DFT results

- wurtzite GaN (P63mc), Mn on Ga's site next to S on N's site, charge +1, spin 2, about Cs symmetry, nucleus: Ga with 4 N at 1.94 to 1.96 Å, 3.29 Å from the atom with the most spin, mean of 2 alike: HSE (remark: the sign means little, as η is near 1) quadrupole coupling eQVzz/h of ⁶⁹Ga 4.30 MHz, field-gradient asymmetry η 0.93
- monoclinic gallium oxide, Ca-on-Ga substitution complexed with a Fe-on-Ga substitution, charge -1, spin 5/2, on the Ga site with 6 O at a mean 2.00 Å and the Ga site with 6 O at a mean 2.00 Å, about C1 symmetry, nucleus: Ga with 4 O at 1.80 to 1.86 Å, 3.33 Å from the atom with the most spin: HSE quadrupole coupling eQVzz/h of ⁶⁹Ga -15.1 MHz, field-gradient asymmetry η 0.68, net spin on the atom (in its Voronoi cell) 0.011 electrons, net s spin on the atom (in its PAW sphere) 0.003 electrons, net p spin on the atom (in its PAW sphere) 0.006 electrons, net d spin on the atom (in its PAW sphere) 0.004 electrons